CrIrCo in P21/m, no. 11; MACE-MPA-0 (machine-learned potential); θ_D from the mean sound velocity 448.4 K